r2SCAN run on MgZn2-type ZrRe2 finished: ΔHf = -0.41 eV atom⁻¹